Calculated properties

[TASK] AuCaSb (space group P63mc), (11-20) surface plane, 9.3 Å thick film: electron affinity = 2.60 eV
[SevenNet-0 (machine-learned potential)] Sc2La2O4SeS (space group Amm2): formation energy = -3.02 eV/atom
[r2SCAN+rVV10] Al2Ga3CuO8 (space group Imm2), S_O (next to 2 Al and 2 Ga), 1 of 16 replaced: substitution energy = 3.70 eV
[GGA-PBEsol] Ga3ZnCa (space group I-4m2), neutral V_Ga (5-fold site), 25-atom host supercell, chemical potentials taken from the elemental phases: formation energy = 1.10 eV